First-principles data

[DD-PBE0 on r2SCAN geometries] single Sc impurity in porous organosilicate glass (SiCOH) with methyl groups numbering two-thirds of the Si atoms, charge 0, mean over cells' lowest sites (remark: not checked against measurements; the glass is a bond-switching model): solution energy referenced to the isolated Sc atom = -1.97 eV
[PBEsol on r2SCAN geometries] interstitially incorporated Rh in amorphous TiO₂, charge +1, Fermi level at mid-gap, mean over cells' lowest sites (remark: not checked against measurements; a learned potential made the glass): E_sol (ref. bulk Rh) = 0.57 eV, solution energy referenced to the isolated Rh atom = -6.10 eV
[RPBE on r2SCAN geometries] titanium silicon carbide (space group P6₃/mmc, hexagonal), Bi_C (remark: not checked against measurements): defect formation energy of dissolved Bi, carbon chemical potential from diamond, Bi from its bulk = 8.26 eV
[RPBE on r2SCAN geometries] interstitially incorporated Y in amorphous Ta₅₀N₃₂O₁₈, relaxed from the largest voids, mean over sites (remark: not checked against measurements; a learned potential made the glass): E_sol (ref. bulk Y) = -1.71 eV